Calculated properties

scheelite-type BiAsO4, (101) surface, top layer Bi, then O; DFT-r2SCAN; direction-averaged surface stress (tensile positive): 1.9 N/m
Sc5SiSe4 in I4/m, (110) surface, top layer Se, then Sc and Se; DFT-r2SCAN; direction-averaged surface stress (tensile positive): 1.1 N/m
Ni3Pt in Pmmm, (001) surface, ending in half a plane of Ni over Ni and Pt; DFT-r2SCAN; direction-averaged surface stress (tensile positive): 1.5 N/m
Ba-In-Sn compound Ba3In4Sn4 in Immm, (001) surface, top layer Sn, then 2 In; DFT-r2SCAN; direction-averaged surface stress (tensile positive): 1.4 N/m
C4H16I4N2O2Pb in P2_1/c, (001) surface, top layer I (out of HI), then H, H (out of HI) and H; r²SCAN+rVV10; direction-averaged surface stress (tensile positive): 0.0 N/m
Eu-Ag compound EuAg5 in P6/mmm, (10-11) surface, top layer a half-occupied layer of Ag, then Ag and EuAg2; DFT-r2SCAN; direction-averaged surface stress (tensile positive): 0.5 N/m
UCr6P4 (uranium chromium phosphide) in P-6m2, (11-20) surface, top layer P, then 2 Cr; DFT-r2SCAN; direction-averaged surface stress (tensile positive): -0.3 N/m
Ti-Fe-Ir-In compound TiFeIrIn in F-43m, (110) surface, top layer TiFeIrIn, then TiFeIrIn; DFT-r2SCAN; direction-averaged surface stress (tensile positive): 2.4 N/m
RbCON4H in P-1, (001) surface, top layer O, then C; DFT-r2SCAN; direction-averaged surface stress (tensile positive): 0.0 N/m
BaNi2P2 (barium nickel phosphide) in I4/mmm, (101) surface, top layer a half-occupied layer of Ba, then Ni; DFT-r2SCAN; direction-averaged surface stress (tensile positive): 0.6 N/m
Sc-Pd-Pt-Ga compound ScPdPtGa in F-43m, (100) surface, top layer a half-occupied layer of PdPt, then ScGa; DFT-r2SCAN; direction-averaged surface stress (tensile positive): 1.8 N/m
CaScS2F in P4/nmm, (001) surface, top layer S, then Sc; DFT-r2SCAN; direction-averaged surface stress (tensile positive): 2.4 N/m
MgCo2Si (magnesium cobalt silicide) in P4/mmm, (100) surface, top layer a half-occupied layer of MgSi, then 2 Co; DFT-r2SCAN; direction-averaged surface stress (tensile positive): 1.8 N/m
Y2RuZn4 in P4/nmm, (100) surface, ending in 2 Zn over Y2Ru; DFT-r2SCAN; direction-averaged surface stress (tensile positive): 1.2 N/m
La2Ti2O7 in Cmc21, (010) surface, ending in O over LaO; DFT-r2SCAN; direction-averaged surface stress (tensile positive): 1.2 N/m
Ba-Ir-Al compound BaIrAl9 in P6_3/mmc, (10-10) surface, top layer a half-occupied layer of Ba, then Al; DFT-r2SCAN; direction-averaged surface stress (tensile positive): 0.4 N/m
Zr3TiN4 (zirconium titanium nitride) in R-3m, (01-12) surface, top layer a half-occupied layer of N, then a half-occupied layer of Zr, a half-occupied layer of N and ZrTi; DFT-r2SCAN; direction-averaged surface stress (tensile positive): 1.6 N/m
CoNb4S8 (cobalt niobium sulfide) in P6_3/mmc, (0001) surface, top layer a half-occupied layer of Co, then 4 S; DFT-r2SCAN; direction-averaged surface stress (tensile positive): -0.2 N/m
Ti4N (titanium nitride) in Cmmm, (100) surface, top layer Ti, then Ti2N; DFT-r2SCAN; direction-averaged surface stress (tensile positive): 0.9 N/m
Co2V2O5(SeO3)2 in P2_1/m, (001) surface, top layer 2 O, then Se; r²SCAN+U; direction-averaged surface stress (tensile positive): 1.1 N/m
Sr2ZrTaO6 in C2/m, (20-1) surface, ending in half a plane of Zr over 2 O; DFT-r2SCAN; direction-averaged surface stress (tensile positive): 0.5 N/m
Pd5CdP (palladium cadmium phosphide) in P4/mmm, (100) surface, top layer a half-occupied layer of Pd2Cd, then Pd3P; DFT-r2SCAN; direction-averaged surface stress (tensile positive): 1.7 N/m
TaO2 in Pbca, (010) surface, ending in half a plane of O over Ta, O, O, Ta, 2 O and Ta; DFT-r2SCAN; direction-averaged surface stress (tensile positive): -3.3 N/m
orthorhombic Cr2B, (111) surface, top layer Cr, then 2 Cr; DFT-r2SCAN; direction-averaged surface stress (tensile positive): -1.2 N/m
Nb-Pt compound Nb2Pt3 in Immm, (110) surface, top layer Nb2Pt3, then Nb2Pt3; DFT-r2SCAN; direction-averaged surface stress (tensile positive): 3.0 N/m
Cs2Na3TlO4 in P21/c, (001) surface, ending in Na over Na and O; DFT-r2SCAN; direction-averaged surface stress (tensile positive): 0.6 N/m
Ni-Pd-Zn compound NiPd2Zn3 in P4/mmm, (100) surface, top layer a half-occupied layer of Zn, then NiPd2; DFT-r2SCAN; direction-averaged surface stress (tensile positive): 2.2 N/m
Sc5S7 (scandium sulfide) in C2/m, (010) surface, top layer Sc5S7, then Sc5S7; DFT-r2SCAN; direction-averaged surface stress (tensile positive): 0.8 N/m
Gd2S3-type Y2O3 in Pnma, (101) surface, ending in Y over O; DFT-r2SCAN; direction-averaged surface stress (tensile positive): -0.9 N/m
Ca3Si2P4 in P2_1/c, (010) surface, top layer Ca2P, then P; DFT-r2SCAN; direction-averaged surface stress (tensile positive): 0.8 N/m
LaPdSn2 in Cmcm, (001) surface, ending in LaPdSn2 over LaPdSn2; DFT-r2SCAN; direction-averaged surface stress (tensile positive): 1.9 N/m
PbFCl-type NdSeF, (001) surface, top layer Se, then Nd; DFT-r2SCAN (remark: 4f levels left out); direction-averaged surface stress (tensile positive): 2.6 N/m